Simulation summary

Task: estimate the r2SCAN meta-GGA result for one Cl atom replacing one O atom in a-InGaZnO4 at a reduced density of 5.24 g/cm³ (at an O site originally bonded to Zn at 1.99 Å, Zn at 2.00 Å, In at 2.05 Å, In at 2.16 Å) (remark: a learned potential made the glass; not checked against measurements; one site in one model; includes a lasting rearrangement of the glass).
Answer: reaction energy for filling the oxygen vacancy with ½Cl2 (charge state 0 → +1, Fermi level at the CBM, negative if favorable) -2.43 eV and reaction energy for filling the oxygen vacancy with ½Cl2 (charge state +2 → +1, Fermi level at the CBM, negative if favorable) -2.27 eV